First-principles data

crystal & system & functional & remark & result \\
\hline
clean TiN(100) & reaction C2H5S* + H2 → C2H6S + H* at a full inhibitor layer of diethyl sulfide (bound by Et2S → C2H5S* + C2H5*; 2.2 per nm²), lateral cell area 1.78 nm², under 10 Pa of gas & transition-state theory on optB88-vdW//r²SCAN+rVV10 & r2SCAN+rVV10 missed its lab check on layers' densities and losses & Arrhenius activation energy E_a with the adsorbed state as initial state, T = 250 °C 0.53 eV; log10 of the first-order rate constant for reaction of the adsorbed species, in s⁻¹, at 250 °C 6.9; log10 of the reverse rate constant in s⁻¹ at 250 °C 12.4; Arrhenius activation energy for desorption of the gaseous product at 250 °C 1.15 eV; 250 °C desorption rate constant of the gaseous product, as log10(k/s⁻¹) 6.1; lg of the reactive collision probability at the surface at 250 °C -14.4 \\
surface-hydroxylated (-111)-oriented monoclinic HfO2 carrying 2.3 terminally bound and 2.3 bridged OH per nm² & reaction O-H* + Hf(NMe2)4 → O-Hf(NMe2)3* + HNMe2 (Hf(NMe2)4 = tetrakis(dimethylamido)hafnium) at a full inhibitor layer of (dimethylamino)trimethylsilane (bound by SiMe3(NMe2) + H* → SiC3H9* + C2H7N; 3.1 per nm²), A = 1.31 nm² per cell & rev-vdW-DF2//r²SCAN+rVV10 & not checked against measurements; from a constrained structure, not a true saddle & transition-state energy referenced to the reactants at infinite separation 4.20 eV; activation barrier from the adsorbed state 4.78 eV; ΔE_TS, inhibited minus uninhibited surface, each at its best site 6.30 eV \\